Computed values

When La<sub>2</sub>Mg<sub>2</sub>Rh<sub>4</sub>B (space group I4/mmm, #139) is calculated with r²SCAN, the DOS at the Fermi level is 0.50 per eV per atom.